DFT results

Calculations on the (010) surface of Pb6Se5Te [C2/m] (19.6 Å film) with DFT-HSE06 yield a calculated smallest direct gap of 0.764 eV.
With DFT-HSE06, we obtain for CaRhGeSi2 [I4mm] a mean density of states in a window of roughly ±0.2 eV centred on EF of 0.327 states/eV per atom.
With DFT-r2SCAN, we obtain for the (001) facet of Fe3N2 [#62] (11.0 Å thick layer) a mean density of states in a window of roughly ±0.2 eV centred on EF of 0.507 states/eV per atom, a spin polarization near EF of -38.84 % and a max. atomic spin moment ms of 3.228 Bohr magnetons.
Calculations on Hf3Ta2S6Se4 [Cm] with r2SCAN+D3(BJ) yield a calculated E_gap of 0.00 eV.
Calculations on neutral antisite vanadium on the silicon sublattice in AuV6Si [#200] (32-atom cell, chemical potentials of the pure elements) with SevenNet-l3i5 (machine-learned potential) yield a defect formation enthalpy ΔHf of 1.57 eV.
Calculations on the (110) facet of NiO2F [#20] (11.9 Å thick layer) with MS-PBEl (remark: doubtful: it includes the strain energy of another functional's geometry) yield a surface energy γ of -0.26 J/m^2.
Calculations on substitutional fluorine on the oxygen site (FO) (site 4 of 7) in ZrNa2Ge2O7 [#2] (on 1 of 14 sublattice sites) with HSE12 (remark: doubtful: differences from other cells or methods may come from unequal k-meshes, smearings or other settings) yield a max. atomic spin moment ms of 0.357 Bohr magnetons.
With DFT-HSE06, we obtain for Ga substituting for Si (10-fold site) in Co2AuSi4 [R-3m] (1 in 16) a mean density of states in a window of roughly ±0.4 eV centred on EF of 0.275 states/eV per atom.